First-principles data

Crystal  Space group  Method  Energy above hull [meV/atom]  Cohesive energy [eV/atom]  Density [g/cm³]
Y2MgF8  C2/m  DFT-r2SCAN  41  5.81  4.14